Simulation summary

Compound & Symmetry & Functional & Result \\
\hline
UPb₂CaO₆ & P2₁/c, monoclinic & DFT (r2SCAN) & 46 component of the elastic stiffness tensor in Voigt notation 0.6 GPa \\
BiNi₄Sr₂Sb₃ & P4̄m2, tetragonal & DFT (r2SCAN) & average Bader volume per Sr atom 18.7 Å³; average Bader volume per Ni atom 16.5 Å³; average Bader volume per Bi atom 26.3 Å³; average Bader volume per Sb atom 27.3 Å³ \\
AlCrIr₂ & P4/mmm, tetragonal & DFT (r2SCAN) & absorption cross section per unit volume of a small sphere in water from 400 to 700 nm 8.6 μm²/μm³; absorption cross section per unit volume of a small sphere in water from 700 to 1350 nm 4.3 μm²/μm³ \\
C₁₂H₁₈N₄NiO₃ & P1̄, triclinic & r2SCAN+SOC & hole-band spin splitting 0.00 meV; spin-splitting coefficient αVB 0.00 eV Å; conduction-band spin splitting Δc 0.00 meV; linear spin-splitting coefficient of the conduction band 0.00 eV Å \\
CuSbF5 & C2/c & r2SCAN+U+rVV10 & 2p orbital population per F atom (occupied states) 5.7; centroid of the occupied F 2p PDOS (E_VBM = 0) -3.34 eV \\
Au₂FeCuO₆ & C2/c, monoclinic & r2SCAN+U & formation energy from the elements -0.58 eV atom⁻¹ \\
NiCrTeO6 & P-31c & r2SCAN+U & DOS at the Fermi level (SOC included) 0.04 per eV per atom \\
AlPd₃Ca₃ & Cmcm, orthorhombic & DFT (r2SCAN) & ħω_p (intraband, unscreened) 3.60 eV; smallest principal value of unscreened ħω_p 2.59 eV; lowest-energy plasmon 9.18 eV; negative of the ratio of the real to the imaginary part of the permittivity at 633 nm 1.2; αs (opaque sample) 34 %; luminous transmittance T_lum for a 10 nm thin film 51 % \\